Calculations on Al3GaN4 (Pm-3m) (+2.25% biaxial strain in the (001) plane) with LAK yield a mean atomic volume of 8.8 Å^3/atom.
Calculations on ZrSi₂O₆ (C2) with HSE06 hybrid DFT yield a theoretical band gap of 6.81 eV.
Calculations on C (Fd-3m) (+3% biaxial strain in the (001) plane, other dimensions held) with r2SCAN+D3(BJ)-ATM (remark: without LO-TO splitting) yield a highest-frequency Γ mode without LO–TO splitting of 1269 cm-1. In the lab, unstrained C (diamond, Fd-3m) shows a highest zone-centre phonon of 1332 cm⁻¹ (single crystal, Raman).
Calculations on an ultrathin sheet of palladium(II) selenite with DFT-LDA yield an electron affinity of 4.41 eV.